Simulation summary

Crystal  Space group  Method  Density [g/cm³]  Mean distance to the nearest neighbour [Å]  Lattice constant a [Å]  Lattice constant b [Å]  Lattice constant c [Å]  Β of the conventional cell [°]
KH2PO3Se  Cm  PBEsol  2.802  1.536  6.525  6.319  6.058  109.2